Simulation summary

Pt₃W(100) surface in I4/mmm, 5.9 Å film / DFT (PBEsol) / N(E) within ~0.2 eV of EF 1.010 states/eV per atom
indium bismuthide(100) surface in P4/nmm, 9.7 Å film / DFT (PBEsol) (remark: doubtful) / N(E) within ~0.2 eV of EF 0.386 states/eV per atom
W2MoSi6 in Fmmm / r2SCAN meta-GGA (remark: doubtful) / N(E) within ~0.2 eV of EF 0.069 states/eV per atom
TiGa3 in Pm-3m / DFT (PBEsol) / N(E) within ~0.2 eV of EF 0.549 states/eV per atom / Fermi velocity averaged over the Fermi surface 5.770 10⁵ m/s
Mo₂Ta in Cmcm / WC / N(E) within ~0.2 eV of EF 0.453 states/eV per atom
Au3CuSn4 in C2/m, (100) surface, 10.8 Å film / PBEsol+D3(BJ) / N(E) within ~0.2 eV of EF 0.474 states/eV per atom
Mo₅As₄ in I4/m / r2SCAN meta-GGA / N(E) within ~0.2 eV of EF 0.418 states/eV per atom
Fe₂PCl in P4mm, two-dimensional (2D) nanosheet, 2 layers / DFT-LDA (remark: doubtful) / N(E) within ~0.2 eV of EF 0.756 states/eV per atom